| Crystal | Symmetry | Functional | Remark | Transverse acoustic velocity vT in polycrystalline form [km/s] | Elastic Debye temperature θD [K] |
|---|---|---|---|---|---|
| Cd1 Hg3 P8 Si2 Sn2 | C2 | PET-MAD-S 1.6 (machine-learned potential) | - | 2.387 | 277.7 |
| Cr1 Pd4 | I4/m | r²SCAN | not the ground state | 2.065 | 282.3 |